Calculated properties

r2SCAN predicts that manganese on a ruthenium site at an I2-type (0001) stacking fault in Ru (P6₃/mmc) has a m_Mn at the fault-plane nearest site of 3.37 μB and a local magnetic moment on Mn in the bulk-like region away from the fault of 3.09 μB.
r²SCAN+rVV10 gives the etch step (*Ge)2(*GeH)Si(OH) + HF(g) → (*Ge)2(*GeH)SiF + H2O(g) (HF replacing OH) on dimer-reconstructed (100) face of Si₀.₅Ge₀.₅ with OH bound to each dimer's silicon atom and H to its germanium partner, alternating sides along the row (at the Si that starts bonded to O at 1.66, Ge at 2.39, Ge at 2.39 and Ge at 2.46 Å, whose 1.66 Å bond breaks, 1.22 nm² cell) (remark: its k-points omit Γ, so the gap may be too wide; one random arrangement of the alloy) a slab valence band maximum (VBM) including surface states, relative to vacuum, before reaction of -4.73 eV, a slab LUMO energy vs. vacuum before the reaction step of -3.24 eV and a slab HOMO energy vs. vacuum after reaction, with any gas-phase product removed of -4.96 eV.